Computed values

Ag1 Cu6 Pt1 in P-6m2
functional: LAK
electronic density of states near the Fermi level (within about 0.2 eV): 0.275 states/eV per atom

Pb2CoHgO4 in P4/mmm
functional: rVV10
electronic density of states near the Fermi level (within about 0.2 eV): 0.565 states/eV per atom
spin polarisation in the vicinity of the Fermi level: -50.11 %
maximum local spin moment: 1.133 μ_B

Mn2 S1 Se1 in P3m1
functional: TPSS
remark: not the ground state; doubtful
electronic density of states near the Fermi level (within about 0.2 eV): 0.190 states/eV per atom
spin polarisation in the vicinity of the Fermi level: -30.80 %

In2O in Pn-3m
functional: optB88-vdW
electronic density of states near the Fermi level (within about 0.2 eV): 0.642 states/eV per atom

Fe2 Mn1 Si1 in Fm-3m, -1% uniaxial deformation along [111]
functional: PBEsol
electronic density of states near the Fermi level (within about 0.2 eV): 0.992 states/eV per atom
mean Fermi velocity ⟨vF⟩: 1.342 10⁵ m/s
spin polarisation in the vicinity of the Fermi level: 98.07 %
maximum local spin moment: 2.383 μ_B
energy relative to the unstrained structure: 1.528 meV atom⁻¹
axial stress under uniaxial loading (tensile positive): -4.759 GPa

Ca3In in Fm-3m, -1% biaxial strain in the (001) plane
functional: r2SCAN
electronic density of states near the Fermi level (within about 0.2 eV): 0.671 states/eV per atom
mean Fermi velocity ⟨vF⟩: 4.143 10⁵ m/s
energy relative to the unstrained structure: 0.684 meV atom⁻¹
average in-plane stress (tensile positive): -0.300 GPa

SnHgSeTe in Pmm2, -1% uniaxial strain along [001]
functional: PBEsol
electronic density of states near the Fermi level (within about 0.2 eV): 0.225 states/eV per atom
mean Fermi velocity ⟨vF⟩: 6.993 10⁵ m/s
energy relative to the unstrained structure: 0.219 meV atom⁻¹
axial stress under uniaxial loading (tensile positive): -0.310 GPa

Br2 Nb1 P2 W1 in P-6m2, biaxially strained by -0.8% in the (0001) plane
functional: rev-vdW-DF2
electronic density of states near the Fermi level (within about 0.2 eV): 0.719 states/eV per atom
energy relative to the unstrained structure: 1.371 meV atom⁻¹
average in-plane stress (tensile positive): -1.316 GPa

Nb1 Si4 Ta3 in Pmmm
functional: PBEsol
electronic density of states near the Fermi level (within about 0.2 eV): 0.412 states/eV per atom

Al2 C1 Hg1 Si1 in P3m1, P = 3 GPa
functional: r2SCAN
remark: doubtful
electronic density of states near the Fermi level (within about 0.2 eV): 0.310 states/eV per atom

Ba3Cd3SiGe2 in R32, on the lattice of Ba3Al3SiGe2
functional: PBE
electronic density of states near the Fermi level (within about 0.2 eV): 0.591 states/eV per atom

Al1 C2 Ge1 Ti4 in P-6m2
functional: WC
electronic density of states near the Fermi level (within about 0.2 eV): 0.380 states/eV per atom

Ca3 S1 Sr1 in Pm-3m
functional: PBE
remark: doubtful
electronic density of states near the Fermi level (within about 0.2 eV): 0.617 states/eV per atom

Bi1 Pb1 in P4/mmm, biaxially strained by -3% in the (110) plane
functional: SCAN
electronic density of states near the Fermi level (within about 0.2 eV): 0.507 states/eV per atom
mean Fermi velocity ⟨vF⟩: 10.84 10⁵ m/s

rock-salt SnSb, biaxially strained by +1.6% in the (001) plane
functional: LDA (VWN)
electronic density of states near the Fermi level (within about 0.2 eV): 0.478 states/eV per atom
mean Fermi velocity ⟨vF⟩: 13.04 10⁵ m/s

Re in Fm-3m
functional: PBEsol
electronic density of states near the Fermi level (within about 0.2 eV): 0.863 states/eV per atom
mean Fermi velocity ⟨vF⟩: 7.237 10⁵ m/s
direction-averaged ωp: 9.405 eV
direction-averaged ρλ: 4.567 10⁻¹⁶ Ω m²